Simulation summary

3C-SiC, Ir substituting for Si, 3C polytype, charge 0, spin 1/2, about Cs symmetry, nucleus: C with 4 Si at 1.88 to 1.89 Å, 4.77 Å from the atom with the most spin, mean of 2 alike, the highest in isotropic coupling's size of 4 such by r2SCAN on HSE06 geometries (remark: probably depends on the cell's size) => N↑ − N↓ in the atom's Voronoi cell 0.009 electrons
low quartz (SiO2), Ga–P defect pair (Ga(Si)–P(Si)), charge +1, spin 1/2, about C1 symmetry, nucleus: Si with 4 O at 1.59 to 1.69 Å, 1.69 Å from the atom with the most spin by PBEsol on HSE06 geometries (remark: HSE06, which gave the structure, may spread the hole too far) => N↑ − N↓ in the atom's Voronoi cell -0.009 electrons
AlN, Ru substituting for Al, charge -1, spin 1, about C3v symmetry, nucleus: Ru with 4 N at 2.11 to 2.13 Å, part of the defect and with the most spin by DD-PBE0 on HSE06 geometries (remark: the ground state is unsure) => N↑ − N↓ in the atom's Voronoi cell 1.465 electrons
monoclinic HfO2 in P21/c, F–In defect pair (F(O)–In(Hf)), charge +1, spin 1/2, on the O site with 3 Hf at a mean 2.08 Å, about C1 symmetry, nucleus: F with 2 Hf at 2.13 to 2.15 Å and 1 In at 2.38 Å, part of the defect, 2.8 Å from the atom with the most spin by PBEsol on HSE06 geometries => N↑ − N↓ in the atom's Voronoi cell 0.001 electrons
rutile SnO2 in P42/mnm, F–Zn defect pair (F(O)–Zn(Sn)), charge 0, spin 1/2, about Cs symmetry, nucleus: Sn with 6 O at 1.99 to 2.16 Å, 2.16 Å from the atom with the most spin by r2SCAN on HSE06 geometries => N↑ − N↓ in the atom's Voronoi cell -0.007 electrons
GaAs, Fe at an interstitial site, charge +1, spin 3/2, about C3v symmetry, nucleus: Ga with 4 As at 2.45 to 2.47 Å, 4.75 Å from the atom with the most spin, mean of 3 alike by PBEsol on HSE06 geometries => N↑ − N↓ in the atom's Voronoi cell 0.008 electrons
HfZrO4 in Pc, F on O's site next to Ti on Hf's site, polar orthorhombic phase, Hf and Zr in alternate (001) planes, charge +2, spin 1/2, on the O site with 1 Hf and 2 Zr at a mean 2.11 Å, about C1 symmetry, nucleus: Hf with 7 O at 2.11 to 2.22 Å, 2.16 Å from the atom with the most spin by PBEsol on HSE06 geometries => N↑ − N↓ in the atom's Voronoi cell -0.005 electrons
rutile TiO2, Mo substituting for Ti, charge 0, spin 1, about C2h symmetry, nucleus: Ti with 6 O at 1.93 to 1.98 Å, 3.58 Å from the atom with the most spin, mean of 2 alike by DD-PBE0 on HSE06 geometries => N↑ − N↓ in the atom's Voronoi cell 0.032 electrons
HfSiO4 in I41/amd, Mn substituting for Hf, charge -1, spin 2, about C2v symmetry, nucleus: Si with 4 O at 1.61 to 1.63 Å, 2.85 Å from the atom with the most spin by PBEsol on HSE06 geometries => N↑ − N↓ in the atom's Voronoi cell 0.002 electrons
sapphire (Al2O3), Zr–Zr defect pair (Zr(Al)–Zr(Al)), charge +1, spin 1/2, about D3 symmetry, nucleus: Zr with 6 O at 2.02 to 2.16 Å, part of the defect and with the most spin, mean of 2 alike by r2SCAN on HSE06 geometries => N↑ − N↓ in the atom's Voronoi cell 0.348 electrons
zinc-blende GaP in F-43m, Hf on Ga's site, charge 0, spin 1/2, about D2 symmetry, nucleus: Ga with 4 P at 2.35 to 2.37 Å, 3.92 Å from the atom with the most spin, mean of 4 alike by DD-PBE0 on HSE06 geometries => N↑ − N↓ in the atom's Voronoi cell 0.022 electrons
beta-Si3N4, Si–Ti defect pair (Si(N)–Ti(Si)), charge 0, spin 1/2, on the N site with 3 Si at a mean 1.73 Å, about Cs symmetry, nucleus: Si with 3 N at 1.85 to 1.99 Å, part of the defect, 2.64 Å from the atom with the most spin by r2SCAN on HSE06 geometries => N↑ − N↓ in the atom's Voronoi cell 0.014 electrons
bixbyite Y2O3, Cu substituting for Y, charge +1, spin 1/2, on the Y site with 6 O at a mean 2.28 Å, about C1 symmetry, nucleus: Y with 6 O at 2.21 to 2.44 Å, 2.33 Å from the atom with the most spin by DD-PBE0 on HSE06 geometries => N↑ − N↓ in the atom's Voronoi cell -0.006 electrons
Si, Au–Sb defect pair (Au(Si)–Sb(Si)), charge -1, spin 1/2, about Cs symmetry, nucleus: Si with 4 Si at 2.32 to 2.36 Å, 3.84 Å from the atom with the most spin, mean of 2 alike by r2SCAN on HSE06 geometries => N↑ − N↓ in the atom's Voronoi cell 0.019 electrons
sinoite (Si2N2O), Co substituting for Si, charge +1, spin 3, about C1 symmetry, nucleus: Si with 1 O at 1.61 Å and 3 N at 1.71 to 1.75 Å, 3.09 Å from the atom with the most spin by r2SCAN on HSE06 geometries => N↑ − N↓ in the atom's Voronoi cell 0.009 electrons
monoclinic ZrO2 in P21/c, F on O's site next to Nb on Zr's site, charge +1, spin 1/2, on the O site with 3 Zr at a mean 2.09 Å, about C1 symmetry, nucleus: F with 2 Zr at 2.15 to 2.28 Å and 1 Nb at 2.23 Å, part of the defect, 2.23 Å from the atom with the most spin by HSE06 => N↑ − N↓ in the atom's Voronoi cell 0.033 electrons, l = 1 component of the spin population in the atom's PAW sphere 0.006 electrons
ZnGaInO4 in P2/m, Re substituting for Ga, Ga and Zn ordered in rows, charge +2, spin 1, about Cs symmetry, nucleus: Re with 5 O at 1.81 to 2.10 Å, part of the defect and with the most spin by r2SCAN on HSE06 geometries => N↑ − N↓ in the atom's Voronoi cell 1.387 electrons
C in Fd-3m, Pd on C's site, charge -1, spin 3/2, about Td symmetry, nucleus: C with 4 C at 1.52 to 1.55 Å, 3.93 Å from the atom with the most spin, mean of 12 alike by r2SCAN on HSE06 geometries => N↑ − N↓ in the atom's Voronoi cell 0.031 electrons
hexagonal La2O3 in P-3m1, Zr–vacancy defect pair (Zr(La)–V(O)), charge 0, spin 1/2, on the O site with 4 La at a mean 2.39 Å, about Cs symmetry, nucleus: La with 7 O at 2.36 to 2.69 Å, 3.99 Å from the atom with the most spin, mean of 2 alike by HSE06 (remark: this charge is never the stable one) => N↑ − N↓ in the atom's Voronoi cell 0.005 electrons, d contribution to the site's PAW-sphere spin magnetisation 0.003 electrons, f-orbital spin population in the atom's PAW sphere 0.001 electrons
InP, Mg–vacancy defect pair (Mg(In)–V(P)), charge +1, spin 1/2, about C3v symmetry, nucleus: P with 4 In at 2.52 to 2.59 Å, 2.52 Å from the atom with the most spin, mean of 3 alike by PBEsol on HSE06 geometries (remark: this charge is never the stable one) => N↑ − N↓ in the atom's Voronoi cell 0.029 electrons
beta-Ga2O3 in C2/m, Li–Ti defect pair (Li(Ga)–Ti(Ga)), charge 0, spin 1/2, on the Ga site with 4 O at a mean 1.84 Å and the Ga site with 6 O at a mean 2.00 Å, about C1 symmetry, nucleus: Ti with 6 O at 1.75 to 2.21 Å, part of the defect, 4.52 Å from the atom with the most spin by PBEsol on HSE06 geometries => N↑ − N↓ in the atom's Voronoi cell 0.000 electrons
bixbyite In2O3 in Ia-3, Ga–N defect pair (Ga(In)–N(O)), charge 0, spin 1/2, on the In site with 6 O at a mean 2.19 Å, about C1 symmetry, nucleus: In with 5 O at 2.15 to 2.23 Å and 1 N at 2.18 Å, 2.18 Å from the atom with the most spin by HSE06 => N↑ − N↓ in the atom's Voronoi cell -0.007 electrons, s-projected spin magnetization within the atom's PAW sphere -0.007 electrons, l = 1 component of the spin population in the atom's PAW sphere -0.006 electrons, d contribution to the site's PAW-sphere spin magnetisation 0.001 electrons
zinc-blende Si0.5Ge0.5, Ga–vacancy defect pair (Ga(Si)–V(Si)), an ordered alloy, charge 0, spin 1/2, about C1 symmetry, nucleus: Si with 4 Ge at 2.39 to 2.43 Å, 5.95 Å from the atom with the most spin by HSE06 => N↑ − N↓ in the atom's Voronoi cell 0.038 electrons, s-projected spin magnetization within the atom's PAW sphere 0.003 electrons, l = 1 component of the spin population in the atom's PAW sphere 0.016 electrons